Simulation summary

We ran optB88-vdW on a tin atom occupying a gallium lattice site (Sn_Ga) (site 1 of 5) in InGa₅P₂As₄ (Pmm2) (1 out of 10) and found that its calculated electronic gap between occupied and empty levels is 0.000 eV. We ran LC-ωPBE on a neutral lithium-on-tin antisite defect (Li_Sn) (site 1 of 2) in ordered Na₀.₅Li₀.₅SnBr₃ (R3) (30 atoms/cell) and found that its calculated electronic gap between occupied and empty levels is 4.526 eV. We ran r²SCAN+rVV10+SOC on a phosphorus atom occupying a germanium lattice site (P_Ge) in ordered Ge₀.₁₂₅Si₀.₈₇₅ (C2/m) (1 out of 6) and found that its calculated electronic gap between occupied and empty levels is 0.000 eV. When a neutral gallium-on-arsenic antisite defect (Ga_As) (site 4 of 4) in GaAl₆P₃As₄ (Imm2) (28 atoms/cell) is calculated with DFT-LDA (remark: doubtful: the moment doesn't fit the electron count, so bands are partly filled on this k-mesh), the calculated electronic gap between occupied and empty levels is 0.000 eV. When In2Ga3P2As3 (Cm) is calculated with PBEsol+D3(BJ), the calculated electronic gap between occupied and empty levels is 0.165 eV. We ran DD-r²SCANH on Si substituting for B (site 2 of 2) in NiB4O7 (Cmcm) (1 in 16) and found that its calculated electronic gap between occupied and empty levels is 1.115 eV, its total magnetization of the cell is 7 Bohr magnetons and its maximum local spin moment is 1.791 Bohr magnetons. When ordered Sn₀.₂₅Ge₀.₆₂₅Si₀.₁₂₅ (Pmm2) is calculated with r2SCAN meta-GGA, the calculated electronic gap between occupied and empty levels is 0.000 eV. We ran r²SCANh on Sr₂CuZn₂Sb₃ (P6₃/mmc) and found that its calculated electronic gap between occupied and empty levels is 0.116 eV. We ran DFT-LDA on a neutral Sn vacancy (site 3 of 5) in CdSn7O8 (Amm2) (32-atom cell) and found that its calculated electronic gap between occupied and empty levels is 0.000 eV. We ran r2SCAN meta-GGA on a neutral As-on-Sb antisite (site 4 of 4) in In5AlAs2Sb4 (P1) (36-atom cell) and found that its calculated electronic gap between occupied and empty levels is 0.000 eV. We ran r²SCAN50 on the neutral phosphorus vacancy (V_P) in LiCdPSe₄ (I-4) (35 atoms/cell) and found that its calculated electronic gap between occupied and empty levels is 3.520 eV, its total magnetization of the cell is 1 Bohr magnetons and its maximum local spin moment is 0.301 Bohr magnetons. We ran HSE06 hybrid DFT on Pb substituting for Cu in Cu2CdSnSeTe3 (Cm) (1 in 8) and found that its calculated electronic gap between occupied and empty levels is 0.000 eV.